| formula | system | functional | remark | lg(k_rev/s⁻¹) at 300 °C, site-normalised, unit coverages |
|---|---|---|---|---|
| conversion of surface-bound CH3CH2I to surface-bound CH2CH2I and one H adatom on Rh(111) with acac preadsorbed at an areal density of 1.9 nm⁻² | 1.57 nm² cell, acac: acetylacetonate | harmonic transition-state theory on rev-vdW-DF2 | this method missed its lab check on clean surfaces' barriers; an adsorbed state may be short-lived | 6.9 |
| reaction Ru(CH3)(Cp)* → Ru(Cp)* + CH3* on Ru(0001) | - | harmonic transition-state theory on r2SCAN+rVV10//rev-vdW-DF2 | the same calculation in rev-vdW-DF2 missed its lab check on barriers; the barrier may be far too high, as the top wasn't joined to the reactant; no saddle, as the path falls straight to the products | 4.3 |